Simulation summary

With rev-vdW-DF2, we obtain for the band of the Hf-N stretch of N bonded to two C and Hf (mixed with the rock of CH3 bonded to N; one mode per cell) at the reacting site after the step N-H* + Hf(NMe2)4 → N-Hf(NMe2)3* + HNMe2 on β-Si₃N₄(0001) (NH₂: 6.0 nm⁻², NH: 6.0 nm⁻²) (supercell cross-section 1.5 nm²) (remark: such values missed their lab check in r2SCAN+rVV10; the product may have lower forms; less sure, as it couples to atoms that were held) a harmonic wavenumber of 514 cm-1. With r2SCAN+rVV10, we obtain for the band of the antisymmetric Si-O stretch of O bonded to C and Si (mixed with the O-C stretch of CH3 bonded to O; one mode per cell) at the reacting site after the step O-H* + Si(nPr)(OMe)3 → O-Si(OMe)3* + C3H8 on amorphous SiO₂ with 4.1 OH/nm² (supercell cross-section 1.5 nm²) (remark: such values missed their lab check in r2SCAN+rVV10; one small patch, and a learned potential made the glass; the product may have lower forms) a harmonic wavenumber of 870 cm-1 and a harmonic wavenumber with D in place of H of 826 cm-1. Calculations on the V_{O}–Al_{La} center in A-type La₂O₃ (charge +1, at a 6-fold site of O, C1 but nearly Cs symmetry, local vibrational mode: the 2nd highest of 4, mainly a stretch of O-Al) with r²SCAN (remark: its lab check passed, but had no case like this) yield a harmonic wavenumber of 665 cm-1 and a harmonic wavenumber (¹⁸O in place of ¹⁶O at an O 1.80 Å from the defect's Al) of 645 cm-1. Calculations on B on In's site next to interstitial H in zinc-blende InP (space group F-43m) (charge +1, C3v symmetry, local vibrational mode: the 10th highest of 10, 2-fold degenerate, in a phonon gap) with r²SCAN (remark: its lab check passed, but had no case like this) yield a harmonic wavenumber of 208 cm-1 and a harmonic wavenumber (¹⁰B in place of ¹¹B at the defect's B) of 209 cm-1. Calculations on the Hᵢ–Ga_{Sn} center in rutile SnO₂ (space group P4₂/mnm) (charge 0, Cs symmetry, local vibrational mode: the highest of 4, mainly a stretch of O-H) with PBEsol at r2SCAN's lattice yield a harmonic wavenumber of 3183 cm-1. Calculations on B on Ga's site next to Mg on Ga's site in wurtzite GaN (space group P63mc) (charge 0, C1 symmetry, local vibrational mode: the 4th highest of 9, mostly of atoms other than the defect's B, in a phonon gap) with r²SCAN (remark: its lab check passed, but had no case like this) yield a harmonic wavenumber of 517 cm-1. Calculations on the O_{As}–O_{As} center in GaAs (charge +2, C2v symmetry, local vibrational mode: the 3rd highest of 6, shared by the defect's O and O) with r²SCAN yield a harmonic wavenumber of 403 cm-1, a harmonic wavenumber (64-site cell, one k-point) of 406 cm-1 and a harmonic wavenumber (¹⁸O in place of ¹⁶O at both of the defect's O) of 382 cm-1. Calculations on the band of the Hf-F stretch of F bonded to Hf and W (mixed with the symmetric Hf-O stretch of OH bonded to two Hf; the higher in wavenumber of 2 such; 2 modes per cell) at the reacting site after the step O-H* + WF6 → O-WF5* + HF on hydroxylated monoclinic HfO₂(1̄11) slab carrying 2.3 bridging and 2.3 terminal OH groups per square nanometer (supercell cross-section 1.3 nm²) with r2SCAN+rVV10 (remark: such values missed their lab check in r2SCAN+rVV10; other bonds also changed, which the equation doesn't show; the product may have lower forms; less sure, as it couples to atoms that were held) yield a harmonic wavenumber (intensity-weighted mean) of 494 cm-1 and a harmonic wavenumber with D in place of H of 490 cm-1. With PBEsol at r2SCAN's lattice, we obtain for the Hᵢ–Nb_{Zr} center in monoclinic ZrO₂ (charge +1, C1 symmetry, local vibrational mode: the 2nd highest of 2, a bend or wag of H across its bond to O) a harmonic wavenumber of 910 cm-1. With rev-vdW-DF2, we obtain for the band of the Al-Cl stretch of Cl bonded to Al and Mo (mixed with the antisymmetric Mo-Cl stretch of Cl bonded to Al and Mo; Al-Mo stretch of Mo bonded to four Al and four Cl; 3 modes per cell) at the reacting site before the step MoCl4* → MoCl3* + Cl* (earlier: MoCl5 dissociates at its bond to Cl) on Al(111) with no preadsorbed species (supercell cross-section 1.1 nm²) (remark: such values missed their lab check in r2SCAN+rVV10) a harmonic wavenumber (intensity-weighted mean) of 315 cm-1. With r²SCAN, we obtain for N_{O} in θ-Al₂O₃ (space group C2/m) (charge +2, at a 3-fold site of O, C1 symmetry, local vibrational mode: the only one, mainly a stretch of O-N) (remark: its lab check passed, but had no case like this) a harmonic wavenumber of 1031 cm-1, a harmonic wavenumber (¹⁵N in place of ¹⁴N at the defect's N) of 1012 cm-1 and a harmonic wavenumber (¹⁸O in place of ¹⁶O at an O 1.40 Å from the defect's N) of 1007 cm-1. With r2SCAN+rVV10, we obtain for the band of the rock of CH2 bonded to O and Ru (mixed with the twist of CH2 bonded to O and Ru; one mode per cell) at the reacting site after the step OMe* → H2C=O* + H* (earlier: OMe is adsorbed alone) on Ru(0001) with no preadsorbed species (supercell cross-section 1.0 nm²) (remark: such values missed their lab check in r2SCAN+rVV10; the product may have lower forms) a harmonic wavenumber of 636 cm-1 and a harmonic wavenumber with D in place of H of 464 cm-1.